KScPo2 (P63/mmc) by vdW-DF-C09 => lowest zone-center optical phonon frequency (negative if imaginary) 18.37 cm-1
MoOBr2I2 (C2/m), +1.5% biaxial strain in the (001) plane, other dimensions held by DFT-LDA => lowest zone-center optical phonon frequency (negative if imaginary) -50.32 cm-1